RuIrCu2Al8 (No. 89), Ag_Cu defect (next to 8 Al and 2 Ru), substituted fraction x = 1/8 by MS1 → density of states within about 0.4 eV of the Fermi level 0.431 states/eV per atom
Y6VO12 (No. 148) by DFT-PBEsol → density of states within about 0.4 eV of the Fermi level 0.466 states/eV per atom, spin polarisation near the Fermi level -21.70 %, largest spin moment on one atom 0.147 μB
Zr6NO (No. 148), neutral V_Zr defect, 32-atom simulation cell by DFT-r2SCAN → density of states within about 0.4 eV of the Fermi level 0.718 states/eV per atom
keithconnite (Pd20Te7), B_Te defect (12-fold site), substituted fraction x = 1/7 by DFT-PBEsol → density of states within about 0.4 eV of the Fermi level 0.473 states/eV per atom